At the rev-vdW-DF2 level, a Bi-on-S substitution (Bi_S) in tellurium disulfide (C2) (1 in every 16 substituted) shows a calculated largest E_g near the Fermi energy of 0.629 eV and a calculated energy gap between occupied and unoccupied states of 0.000 eV. At the DFT-r2SCAN level, a Br-on-Te substitution (Br_Te) in CdAlBiTe (R3m) (1 in every 7 substituted) shows a calculated largest E_g near the Fermi energy of 0.295 eV and a calculated energy gap between occupied and unoccupied states of 0.000 eV. At the DFT-HSE06 level, MgCd7Te8 (R3m) shows a calculated largest E_g near the Fermi energy of 1.631 eV and a calculated energy gap between occupied and unoccupied states of 1.631 eV. According to mTASK, a neutral vacant S site (Va_S) (site 2 of 2) in Cd3Zn3S4Se2 (P-4m2) (supercell of 24 atoms) has a calculated largest E_g near the Fermi energy of 2.514 eV and a calculated energy gap between occupied and unoccupied states of 2.514 eV. At the r2SCAN+D3(BJ)-ATM level, a Br-on-Se substitution (Br_Se) (site 5 of 5) in Zr2Sn3S5Se5 (P3m1) (1 in every 15 substituted) (remark: doubtful: the moment doesn't fit the electron count, so bands are partly filled on this k-mesh) shows a calculated largest E_g near the Fermi energy of 0.614 eV and a calculated energy gap between occupied and unoccupied states of 0.000 eV. At the DFT-PBEsol level, In substituting for V in NbVO5 (Pnma) (1 in 4) shows a calculated largest E_g near the Fermi energy of 1.874 eV and a calculated energy gap between occupied and unoccupied states of 0.000 eV. In experiments on undoped Ca2SnO4 (Pbam), the band gap is 5.05 eV. According to HISS, a Hf-on-Ca substitution (Hf_Ca) in calcium orthostannate (Pbam) (1 in every 8 substituted) has a calculated largest E_g near the Fermi energy of 2.737 eV and a calculated energy gap between occupied and unoccupied states of 2.164 eV. In experiments on undoped MgTi2O5 (pseudobrookite, Cmcm), the band gap is 3.4 eV. According to mTASK, an Ir-on-Ti substitution (Ir_Ti) in karrooite (magnesium dititanate) (1 in every 12 substituted) (remark: doubtful) has a calculated largest E_g near the Fermi energy of 1.433 eV.